DFT results

Task: estimate the r2SCAN result for Ge<sub>2</sub>Rh<sub>3</sub>V in Imma, No. 74.
Answer: V 3d electron count per atom (filled states) 3.8, centroid of the occupied V 3d PDOS (E<sub>F</sub> = 0) -1.62 eV, Rh 4d electron count per atom (filled states) 8.4, centroid of the occupied Rh 4d PDOS (E<sub>F</sub> = 0) -3.09 eV, Ge 4s electron count per atom (filled states) 1.4 and centroid of the occupied Ge 4s PDOS (E<sub>F</sub> = 0) -9.80 eV